Ga3PtCa4 (space group Pmm2) was studied in r2SCAN, where its closest Pt–Ga contact distance equals 2.51 angstrom, its shortest Ga–Ga bond length equals 2.64 angstrom, its closest Ca–Pt contact distance equals 3.02 angstrom and its closest Ca–Ga contact distance equals 3.07 angstrom. Sc5Ge2 (space group C2/c) was studied in r2SCAN, where its net spin moment equals 0.00 μB/atom. Within r²SCAN+rVV10, C14H9BrOS (space group P21) is found to have a hull distance of 211 meV/atom, a crystal binding energy relative to isolated atoms of 5.27 eV atom⁻¹ and a theoretical density of 1.87 g/cm3. Within r²SCAN+rVV10, Bi2ZrRb2 (space group Ibam) is found to have an average volume per atom of 44.6 Å3/atom. Within r²SCAN + SOC, PaSr2CsO5 (space group Immm) is found to have a valence-band spin splitting of 0.00 meV, a spin-splitting coefficient αVB of 0.00 eV Å, a conduction band spin-splitting energy of 0.00 meV and a linear spin-splitting coefficient of the conduction band of 0.00 eV Å. Within HSE06, RuLi2NaF6 (space group R3) is found to have a calculated minimum direct energy gap of 2.83 eV. Pd8InGa2 (space group C2/m) was studied in r2SCAN, where its magnitude of the Ga quadrupole coupling constant equals 16.1 MHz and its maximum gallium nuclear quadrupole resonance (NQR) frequency equals 8.72 MHz. Within r²SCAN+rVV10, SnMg4Se6 (space group Cc) is found to have an energy offset between the first and second valence bands of 0.00 eV. Within r2SCAN, PtRh3Ba2Sb4 (space group P-4m2) is found to have a plasma energy ħω_p of 3.92 eV, an RMS Fermi velocity of 4.89 ×10⁵ m/s, a ρλ of 16.6 ×10⁻¹⁶ Ω m², a minimum unscreened plasma frequency of 2.38 eV, a largest principal plasma frequency of 4.49 eV and a product of bulk resistivity and mean free path (ρ0λ) along the optimal axis of 12.4 ×10⁻¹⁶ Ω m². Within r2SCAN, NbHf2Ca3N6 (space group C2/m) is found to have an average volume per atom of 12.6 Å3/atom. Within r²SCAN+U, Bi2NiGaO6 (space group R3) is found to have a maximum spin moment within an atomic sphere of 1.70 Bohr magnetons. Sn3BiTe6 (space group P21/m) was studied in r²SCAN+rVV10, where its Bi-site Vzz equals 1.25 ×10²¹ V/m², its EFG asymmetry parameter η at the Bi site equals 0.14, its magnitude of the Bi quadrupole coupling constant equals 12.7 MHz and its maximum bismuth nuclear quadrupole resonance (NQR) frequency equals 2.12 MHz. C2H4N4 (space group Cc) was studied in r²SCAN+rVV10, where its calculated energy gap equals 5.64 eV. SrMn2CrF8 (space group Cmmm) was studied in r²SCAN+U, where its average volume per atom equals 14.7 Å3/atom. Within r2SCAN, Al3CoZr3Ge2 (space group P-62m) is found to have a volume magnetization μ0M of 0.12 T and a degree of spin polarisation at the Fermi energy of -10 %. Within r²SCAN+U shifted to the HSE06 gap, WLiF6 (space group P-1) is found to have a refractive index n (λ → ∞) of 1.58, an electronic part of the relative permittivity (εel) of 2.51, a n at 589 nm of 1.62, a long-wavelength Δn of 0.015, a birefringence at 589 nm of 0.024 and a direct optical absorption onset E_onset at 1 μm⁻¹ of 5.98 eV. Within HSE06, TaLaNaKO5 (space group P4/nmm) is found to have a calculated minimum direct energy gap of 5.21 eV, a calculated Eg (with SOC) of 5.15 eV and a calculated direct band gap with SOC of 5.21 eV. Within r2SCAN, ZnRh5Y2Ge2 (space group P4/mbm) is found to have a number of electrons in occupied 4d states per Y atom of 2.0, a normalized first moment of the occupied Y 4d projected density of states about EF of -3.11 eV, a number of electrons in occupied 4d states per Rh atom of 8.4, a normalized first moment of the occupied Rh 4d projected density of states about EF of -2.69 eV, a number of electrons in occupied 3d states per Zn atom of 10 and a normalized first moment of the occupied Zn 3d projected density of states about EF of -6.96 eV. SrMgFe(PO4)2 (space group P-1) was studied in r²SCAN+U shifted to the HSE06 gap, where its refractive index n (λ → ∞) equals 1.69, its electronic part of the relative permittivity (εel) equals 2.84, its n at 589 nm equals 1.70, its long-wavelength Δn equals 0.020, its birefringence at 589 nm equals 0.021 and its Abbe number Vd equals 62. VLi2RbSe4 (space group I-42m) was studied in r²SCAN+rVV10, where its energy offset between the first and second valence bands equals 0.02 eV. PuAgNa2Br8 (space group P2/m) was studied in HSE06, where its calculated energy gap equals 0.72 eV. Within HSE06, CoS2H (space group P21/m) is found to have a calculated energy gap of 1.93 eV. Within r²SCAN shifted to the HSE06 gap, Nb2Ti2La2Ba3O15 (space group P-3m1) is found to have an ordinary index no at 589 nm (E ⊥ c) of 2.29 and a refractive index for 589 nm light polarised parallel to the c-axis of 2.20. FrHS2O6F2 (space group C2/c) was studied in r2SCAN, where its Fr-site Vzz equals 4.90 ×10²¹ V/m², its EFG asymmetry parameter η at the Fr site equals 0.97, its H-site Vzz equals 0.54 ×10²¹ V/m², its EFG asymmetry parameter η at the H site equals 0.72, its magnitude of the H quadrupole coupling constant equals 0.037 MHz and its maximum hydrogen nuclear quadrupole resonance (NQR) frequency equals 0.035 MHz. Within r2SCAN, Sn5In2Mg (space group Imm2) is found to have a theoretical density of 6.70 g/cm3. Al5Rh6Ni (space group Cmmm) was studied in r2SCAN, where its average volume per atom equals 13.1 Å3/atom. Within r2SCAN, ordered Sr0.5Ca0.5HfO3 (space group Pmc21) is found to have a closest Hf–O contact distance of 2.07 angstrom, a closest Ca–O contact distance of 2.36 angstrom and a closest Sr–O contact distance of 2.48 angstrom. Within r2SCAN, PtFeP (space group P4/nmm) is found to have a L* (CIELAB colour) of 73, an a* of 0.00, a b* coordinate in CIELAB colour space of 0.00 and a C* (CIELAB color) of 0.00. Cu3Ag (space group Pmmm) was studied in r2SCAN, where its product of resistivity and electron mean free path along the least favourable axis equals 8.26 ×10⁻¹⁶ Ω m². Within r²SCAN shifted to the HSE06 gap + SOC, AcFrPo2 (space group R-3m) is found to have an ordinary index no at 589 nm (E ⊥ c) of 3.26 and a refractive index for 589 nm light polarised parallel to the c-axis of 2.95. Within r2SCAN, Ba2ZnB2O6 (space group R-3m) is found to have a closest B–O contact distance of 1.39 angstrom, a closest Zn–O contact distance of 2.14 angstrom and a closest Ba–O contact distance of 2.74 angstrom. Within r²SCAN+rVV10, AmCuFrS3 (space group Cmcm) is found to have a Fr-site Vzz of 18.5 ×10²¹ V/m², an EFG asymmetry parameter η at the Fr site of 0.77, a Cu-site Vzz of -0.58 ×10²¹ V/m², an EFG asymmetry parameter η at the Cu site of 0.74, a magnitude of the Cu quadrupole coupling constant of 3.07 MHz and a maximum copper nuclear quadrupole resonance (NQR) frequency of 1.67 MHz.